{"compound": "c-silicon", "system": "C-N pair (C_i–N_i), charge -1, Cs symmetry, local vibrational mode: the 5th highest of 6, mostly of atoms other than the defect's N and C", "method": "DFT (r2SCAN)", "share of the mode's kinetic energy (on a Si 1.77 Å from the defect's N)": 0.42, "share of the mode's kinetic energy (on a Si 1.74 Å from the defect's N)": 0.33, "share of the mode's kinetic energy (on a Si 1.71 Å from the defect's N)": 0.09, "share of the mode's kinetic energy (on the defect's N)": 0.03, "share of the mode's kinetic energy (on a Si 1.77 Å from the defect's C)": 0.03}
{"compound": "formation of the NH2⁻ fragment ion from gas-phase SiF2(NH2)⁻ by neutral loss of SiF2", "method": "ωB97M-V//ωB97X-D3(BJ)", "remark": "not checked against measurements", "dissociation energy at 0 K [eV]": 3.53}